DFT results

Compound, System, Functional, Remark, Initial-state La 3d binding-energy shift from the perfect crystal (mean over 4 atoms 2.8 Å from the defect's centre) [eV], Initial-state La 3d binding-energy shift from the perfect crystal (mean over 2 atoms 2.9 Å from the defect's centre) [eV], Initial-state La 3d binding-energy shift from the perfect crystal (mean over 2 atoms 5.3 Å from the defect's centre) [eV]
hexagonal La2O3, "pair made of a native O interstitial and an interstitial H atom, charge state -1, at the O site with 6 La neighbors at 2.73 Å", r2SCAN, "such values missed their lab check, which had only other elements", -0.15, -0.54, -0.20